{"formula": "amorphous InGaZnO4 with a low mass density of 5.53 g cm⁻³", "case": "O atom (of a hydroxyl; neighbours Zn at 2.12 Å (which has 4 O), In at 2.17 Å (5 O), In at 2.21 Å (6 O); H at 0.986 Å; 0.99 Å from the defect) at interstitial H (charge +1; as a hydroxyl; nearest metals In at 2.5 Å, Zn at 2.6 Å, In at 2.6 Å, Zn at 2.7 Å and Ga at 2.9 Å)", "xc": "LAK with a full core hole on r2SCAN geometries", "remark": "such values missed their lab check; a learned potential made the glass; includes a lasting rearrangement of the glass", "defect-induced shift of the same atom's O K-edge onset [eV]": 1.73, "change in oxygen K-edge X-ray absorption centroid energy from that of the same atom without the defect [eV]": 1.07}